Simulation summary

Q: What does r2SCAN give for Ti3P-type Ta3Si?
A: The width of the hyperbolic energy window is 0.00 eV, the C* is 3, the CIELAB L* is 78, the a* (redness/greenness) is 0.00, the CIE 1976 colour parameter b* is 3 and the plasma energy (minimum over polarisation directions) is 1.63 eV.

Task: estimate the r2SCAN result for Sc6Ni16Si7 in Fm-3m, #225.
Answer: width of the hyperbolic energy window 0.00 eV, C* 4, CIELAB L* 77, a* (redness/greenness) 2, CIE 1976 colour parameter b* 3 and plasma energy (minimum over polarisation directions) 2.78 eV